DFT results

With r2SCAN+rVV10, we obtain for the band of the wag of CH2 bonded to C and N (one mode per cell) at the reacting site before the step O-Hf(NEtMe)(OH)2* + H2O → O-Hf(OH)3* + HNEtMe (earlier: Hf(NEtMe)4 binds at O-H and loses NEtMe as HNEtMe, then H2O replaces the grafted group's NEtMe with OH, releasing HNEtMe (twice)) on OH-terminated α-cristobalite SiO$_{2}$(101) with 4.9 single Si-OH groups per nm² (1.6 nm² per periodic cell) a band composition (share of the assigned motion) of 67 %.